Calculated properties

* ZnCdMg$_2$O$_4$ (Pmn2$_1$): DFT (r2SCAN) r2SCAN-calculated ε$_{inf}$ 3.61
* VLuO$_4$ (Cmcm), neutral vacancy on the vanadium sublattice ($\mathrm{v_{V}}$): DFT (r2SCAN) change in net magnetic moment per vacancy 1 μ_B
* Mg2Si2As3P (C2): DFT (r2SCAN) calculated E$_g$ (direct) 1.53 eV
* Ta$_3$Ce$_2$O$_8$Se$_2$ (Pnnm): DFT (r2SCAN) ρ$_{calc}$ 8.14 g/cc, decomposition energy ΔE$_d$ (compound minus competing phases) -24 meV atom⁻¹, E$_{coh}$ per atom 6.98 eV per atom
* Sn$_2$Ag$_3$La (C2/m): r2SCAN+rVV10 elongation of the equilibrium morphology 1.03, ECS flatness 1.16, area fraction of the dominant facet family in the Wulff shape 15 %, average surface energy γ$_{avg}$ of the Wulff particle 1.005 J/m^2, formation energy of a 5 nm nanoparticle -0.194 eV per atom, degree of sphericity of the equilibrium crystal habit 0.94
* Al$_4$GdCa (F-43m), (2 1 1) face: DFT (r2SCAN) specific surface energy 1.15 J/m^2
* HgAs$_2$ (P-3m1): r2SCAN+D4 net magnetization 0.00 μB/atom
* In$_4$CdAs$_4$Se (R3m), (11-20) face: DFT (r2SCAN) ionization potential (IP) 5.21 eV